* (0001) Ir2Ni surface [P-3m1, #164], 12.8 Å thick layer: DFT (PBE) mean distance to the nearest neighbour 2.577 Å, distance between the film's outermost nuclei 10.48 Å, shortest distance between two atoms 2.563 Å
* Na4SeSO8 [F222, #22], N at the O position (4-fold site), 1/16 substitution: SevenNet-0+D3(BJ) (machine-learned potential) substitution energy 4.57 eV
* cobalt disilicide, (111)-oriented slab, t ≈ 9 Å, outermost Si atoms replaced with Ti: DFT (PBEsol) mean distance to the nearest neighbour 2.294 Å, height between the outermost atoms 7.868 Å, distance from a replaced site to the nearest atom of the rest of the film 2.364 Å
* MgAl2 [Cmcm, #63]: DFT (PBEsol) density of states within about 0.2 eV of the Fermi level 0.415 states/eV per atom